We ran DFT-r2SCAN on monoclinic GaB5Sb5As (space group Cm) and found that its mixing energy relative to GaB5As6 and GaB5Sb6 in the Cm structure is 21.76 meV per atom.